DFT results

ZrBi₃Ag₂NaS₈ (C2/m) by WC (remark: doubtful: it includes the strain energy of another functional's geometry) -> Ag₃Bi₃ZrS₈–Na₃Bi₃ZrS₈ mixing energy (R3̄m endmembers as reference) 6.951 meV atom⁻¹